DFT results

According to PET-MAD-S 1.6 (machine-learned potential), trigonal Al3P2As (P3m1) has a formation energy of -0.69 eV per atom.

At the DFT-PBEsol level, trigonal gold yttrium sulfide AuYS2 (P3m1) shows a formation energy of -1.11 eV per atom.

At the PBE+D3(BJ) level, trigonal Hf3S4Se2 (P-3m1) shows a formation energy of -1.57 eV per atom.

At the PBEsol+D3 level, tetragonal ordered GaP0.2Sb0.8 (I-4) shows a formation energy of -0.16 eV per atom.

According to DFT (LDA), rhombohedral Ga7P2As5 (R3m) has a formation energy of -0.35 eV per atom.

At the PBE+D3(BJ) level, NbPtTe4 (P2/m) shows a formation energy of -0.24 eV per atom.

According to DFT-PBE, CdZnO2 (P63mc) has a formation energy of -1.17 eV per atom.

According to DFT-PBEsol, tetragonal intermetallic ZrNiAuIn (P4mm) (remark: doubtful: it includes the strain energy of another functional's geometry) has a formation energy of -0.35 eV per atom.

At the AM05 level, cubic HfPbO3 (remark: doubtful: it includes the strain energy of another functional's geometry) shows a formation energy of -2.45 eV per atom.

At the DFT-PBEsol level, Pb2TaSnO6 (P4/mmm) shows a formation energy of -1.74 eV per atom.

According to DFT-PBEsol, rhombohedral intermetallic Co2Ni2Ru (R-3m) (remark: not the ground state) has a formation energy of 0.13 eV per atom.

According to DFT-PBE, tetragonal hafnium vanadium nitride HfVN2 (P4/mmm) (FM state) (remark: doubtful: it includes the strain energy of another functional's geometry) has a formation energy of -1.23 eV per atom.

At the r2SCAN+SOC level, tetragonal PbSi4Ge5 (I-4m2) (remark: doubtful: it includes the strain energy of another functional's geometry) shows a formation energy of 0.12 eV per atom.

At the DFT-PBEsol level, β-Sn3N4 (remark: doubtful) shows a formation energy of 0.22 eV per atom.

According to SevenNet-l3i5 (machine-learned potential), rhombohedral copper thallium fluoride CuTlF4 (R-3m) has a formation energy of -1.59 eV per atom.

According to DFT-PBE, hexagonal nickel thallium boride Ni6Tl4B (P63/mmc) has a formation energy of 0.05 eV per atom.

At the DFT (LDA) level, NbMo3Se2Te6 (Cm) (remark: doubtful: it includes the strain energy of another functional's geometry) shows a formation energy of -0.42 eV per atom.

At the DFT-PBE level, monoclinic intermetallic Cu7Al (P2/m) shows a formation energy of -0.06 eV per atom.

According to AM05, trigonal Ag9InSbBi (P3m1) has a formation energy of 0.02 eV per atom.

At the DFT-r2SCAN level, TaW4Ti3 (Cmmm) shows a formation energy of 0.01 eV per atom.

According to DFT-PBEsol, ZnHg3Te4 (Cm) has a formation energy of -0.17 eV per atom.

At the PET-OMat-S (machine-learned potential) level, tetragonal gold indium silicide AuInSi (I4mm) (remark: doubtful: it includes the strain energy of another functional's geometry) shows a formation energy of 0.17 eV per atom.

At the DFT-r2SCAN level, a 2D form of ordered Mg0.5Zn0.5Br2 shows a formation energy of -1.45 eV per atom.

At the DFT-r2SCAN level, MgSn5O6 (Cm) (remark: doubtful: it includes the strain energy of another functional's geometry) shows a formation energy of -1.61 eV per atom.

According to DFT-PBEsol, tetragonal Ca3F2Br4 (I4/mmm) (remark: doubtful: it includes the strain energy of another functional's geometry) has a formation energy of -2.61 eV per atom.

At the PET-MAD-S 1.6 (machine-learned potential) level, rhombohedral CuLiFBr (R3m) shows a formation energy of -1.56 eV per atom.

According to DFT-PBEsol, PbGeSi2O8 (C2) has a formation energy of -1.99 eV per atom.

At the MACE-MPA-0+D3(BJ) (machine-learned potential) level, BaCaTi2O6 (P4mm) shows a formation energy of -3.31 eV per atom.

According to DFT-PBE, Ge2SSe (R-3m) has a formation energy of -0.22 eV per atom.

At the DFT-PBEsol level, monoclinic Pb6S3Se2Te (P2/m) shows a formation energy of -0.48 eV per atom.

According to DFT-PBE, monoclinic ZrHf5CN5 (Cm) (remark: doubtful: it includes the strain energy of another functional's geometry) has a formation energy of -1.66 eV per atom.

According to DFT (LDA), monoclinic MnBeAsCl (Cm) (remark: doubtful: it includes the strain energy of another functional's geometry) has a formation energy of -0.31 eV per atom.